NiV2Se6 (C2/m) by DFT-r2SCAN -> E_form -0.60 eV per atom
CaCo2SiO6 (C2/m) by r2SCAN+rVV10 -> magnetic moment per atom 0.00 μB/atom
HfGeO4 (I41/a) by r2SCAN+rVV10 -> magnetic moment per atom 0.00 μB/atom
BaIn2Se4 (112) surface (Fddd) by DFT-r2SCAN (remark: perhaps lowered by a distortion) -> γ_surf 0.35 J/m2
Pt3Te2 (R-3m) by r2SCAN+D4 -> plasma frequency maximized over polarization directions 6.00 eV, resistivity × mean free path (ρλ) 12.3 10⁻¹⁶ Ω m², ρλ figure of merit along the optimum axis 10.2 10⁻¹⁶ Ω m², resistivity scaling figure of merit ρ0 × λ (worst axis) 20.4 10⁻¹⁶ Ω m², mean in-plane plasma energy ħω_p 6.00 eV
BaSn5S6 (P21), temperature: 600, bands: hse06, carriers: holes, doping: 19 by strained cells' levels (r2SCAN, without spin-orbit coupling) -> deformation potential E_def of the valence band 1.9 eV
Zr2GaC MAX phase (10-10) surface by DFT-r2SCAN -> work function φ 3.35 eV
Hg2TlBi2 (101) surface (I4/mmm) by r2SCAN+rVV10 -> γ_surf 0.37 J/m2
Zr2TiO6 (P42/mnm) by DFT-HSE06 -> magnetic moment per atom 0.00 μB/atom
CsNaY3(O2)F9 (P1) by the Bethe-Salpeter equation for an X-ray absorption spectrum (on r2SCAN's bands) (remark: at one of O's 2 sites) -> BSE absorption cross-section at the first O K-edge peak 5.97 Mb
MgZrO3 (R3c) by r2SCAN, Reuss's bound at 300 K -> bulk modulus in the Reuss approximation at T = 300 K from the r2SCAN meta-GGA 155.2 GPa
Co3Cu2Al9 (P63/mmc), spin-orbit: if heavy by DFT-r2SCAN -> line resistivity at 8 nm linewidth and 300 K (square cross-section, r2SCAN with any spin-orbit coupling correction) 51.3 uOhm cm
LiAlP2Se6 (P-31c) by MPB, on r2SCAN with the gap of HSE06 -> lower wavelength bound of a waveguide's anomalous-dispersion regime 657 nm
YNi4As2 (P42/mnm) by DFT-r2SCAN -> theoretical density 8.11 g/cc, ΔE vs. competing phases 9 meV per atom, cohesive energy of the solid 4.70 eV per atom, total density of states (TDOS) at EF 0.69 per eV per atom
SbB3O6 (P213) by DFT-HSE06 -> atomic volume 40.0 Å3/atom
Cu2Hg3Ga2S2Cl6 (P-1) by HSEsol (remark: without LO-TO splitting) -> maximum zone-center phonon frequency (no LO-TO splitting) 410 cm-1